With LAK, we obtain for CuPt-ordered InAlP2 (space group R3m) (remark: doubtful: it includes the strain energy of another functional's geometry) an enthalpy of formation of -0.58 eV per atom.
Calculations on Ta on the Nb site in niobium monoarsenide (space group P-6m2) (sublattice concentration 1/18) with GGA-PBE yield a density of states within about 0.4 eV of the Fermi energy of 0.286 states/eV per atom.
With GGA-PBE, we obtain for Fe2Co(001) (space group Fmmm) (18.1 Å thick film) a mean distance to the closest neighbouring atom of 2.437 angstrom, a distance between the top and bottom atomic planes of the slab of 15.98 angstrom and a minimum nearest-neighbour distance of 2.417 angstrom.
Calculations on Sb on the Ge site (next to 2 Si and 2 Sn) in SnSi2Ge3 (space group Cm) (+2.4% biaxial strain in the (001) plane, 1/15 doping) with LAK (remark: doubtful: it includes the strain energy of another functional's geometry) yield a substitutional energy of 0.89 eV.